compound	space group	theory	remark	ΔHf [eV per atom]	experimental value
NiPdFe₆	P4/mmm, No. 123	LDA	doubtful: it includes the strain energy of another functional's geometry	0.1	-
MoTa	I4₁/amd, No. 141	PET-OMat-S (machine-learned potential)	-	-0.1	-
Zn₂Hg₂CdS₅	Imm2, No. 44	PBE+D3(BJ)	doubtful: it includes the strain energy of another functional's geometry	-0.6	-
γ-VLi₃O₄	-	LDA	doubtful: it includes the strain energy of another functional's geometry	-2.6	-
Al₂TeSe	R3m, No. 160	LDA	-	-0.5	-
SbAlP₂	R3m, No. 160	r2SCAN	doubtful: it includes the strain energy of another functional's geometry	-0.1	-
ZnAlInO₄	R3m, No. 160	r²SCAN+rVV10	doubtful: it includes the strain energy of another functional's geometry	-2.4	-
ZnHgTe₂	P3m1, No. 156	r2SCAN	doubtful: it includes the strain energy of another functional's geometry	-0.4	-
TiNb7N8	Cmmm	r2SCAN	-	-1.3	-
AlYSc₂O₆	R3, No. 146	RPBE	-	-3.3	-
wurtzite MgO	P63mc	r2SCAN	-	-2.9	MgO (Fm-3m): formation enthalpy -602 kJ/mol, or -3.12 eV/atom (298 K)
Ni₂RuSi₆	Immm, No. 71	PBE	-	-0.4	-